Computed values

formula, space group, expt., method, result
Au2(O2)F6, P-1, -, r²SCAN, ρ 5.98 g/cm³; formation energy with respect to competing phases 2 meV per atom; E_coh per atom 2.71 eV/atom
orthorhombic Cr3Pt4Ga intermetallic, "Cmmm, no. 65", -, r²SCAN, ρ 14.40 g/cm³; formation energy with respect to competing phases 8 meV per atom; E_coh per atom 5.03 eV/atom; DOS at E_F 0.54 per eV per atom
monoclinic aluminum boride Al2B, "C2/m, no. 12", -, r²SCAN, ρ 2.83 g/cm³; formation energy with respect to competing phases 49 meV per atom; E_coh per atom 4.44 eV/atom; DOS at E_F 0.26 per eV per atom
triclinic CsBaSi2NH6F22, "P1, no. 1", -, r²SCAN, ρ 2.78 g/cm³; formation energy with respect to competing phases 16 meV per atom; E_coh per atom 3.85 eV/atom
triclinic barium zirconium tungsten nitride BaZrWN4, "P-1, no. 2", -, r²SCAN, ρ 6.75 g/cm³; formation energy with respect to competing phases -93 meV per atom; E_coh per atom 6.27 eV/atom
Mg5V3O8, Cmcm, -, r2SCAN+U, ρ 4.34 g/cm³; formation energy with respect to competing phases 10 meV per atom
TiRu2O7, C2221, -, r2SCAN+rVV10, ρ 5.77 g/cm³; formation energy with respect to competing phases 10 meV per atom; E_coh per atom 5.58 eV/atom
cubic lanthanum niobium oxide La2Nb2O7, "Fd-3m, no. 227", -, r²SCAN, ρ 6.30 g/cm³; formation energy with respect to competing phases 92 meV per atom; E_coh per atom 6.94 eV/atom; DOS at E_F 0.04 per eV per atom
monoclinic P4S10, "Cc, no. 9", P4S10 (P-1): density 2.09 g/cm³ (290 K), r2SCAN+D4, ρ 1.79 g/cm³; formation energy with respect to competing phases 25 meV per atom
rhombohedral aluminum niobium nitride AlNb2N3, "R-3m, no. 166", -, r²SCAN, ρ 7.15 g/cm³; E_coh per atom 6.50 eV/atom; DOS at E_F 0.009 per eV per atom
Ga2Al4O7, P-3, -, r²SCAN, ρ 4.27 g/cm³; formation energy with respect to competing phases 200 meV per atom; E_coh per atom 5.68 eV/atom
monoclinic platinum chromium titanium oxide Pt2CrTiO6, "Pm, no. 6", -, r2SCAN+U, ρ 8.99 g/cm³; formation energy with respect to competing phases 42 meV per atom; DOS at E_F 0.10 per eV per atom
orthorhombic ordered Sn0.5Ge0.5O2, "Pbcn, no. 60", -, r2SCAN+rVV10, ρ 6.75 g/cm³; formation energy with respect to competing phases 69 meV per atom; E_coh per atom 5.01 eV/atom
rhombohedral yttrium nickel aluminum oxide Y3Ni2Al3O12, "R-3, no. 148", -, r²SCAN, ρ 4.95 g/cm³; formation energy with respect to competing phases 58 meV per atom; E_coh per atom 6.28 eV/atom
orthorhombic palladium sulfide Pd3S, "Cmcm, no. 63", "Pd3S (orthorhombic high-temperature phase, Ama2): density 9.57 g/cm³ (quenched, X-ray)", r²SCAN, ρ 9.24 g/cm³; formation energy with respect to competing phases -5 meV per atom; E_coh per atom 4.08 eV/atom; DOS at E_F 0.25 per eV per atom
orthorhombic lanthanum bismuth tin sulfide LaBiSnS5, "Pmc2_1, no. 26", -, r2SCAN+rVV10, ρ 5.78 g/cm³; formation energy with respect to competing phases 32 meV per atom; E_coh per atom 4.32 eV/atom